Calculations on a (121) slab of orthorhombic Ba3Mg4Si4 (Immm, No. 71) with r²SCAN yield a γ_surf of 0.72 J/m2.

Calculations on cubic Nb4FeOs3Sb4 (P-43m, No. 215) with r²SCAN yield an atomic volume of 19.3 Å3/atom.